Calculated properties

## Mg2Cd2AsSe2I (P1)
DFT-LDA results
remark: doubtful: it includes the strain energy of another functional's geometry
excess enthalpy over a mechanical mixture of I-4 Cd4AsSe2I and I-4 Mg4AsSe2I: -1.569 meV per atom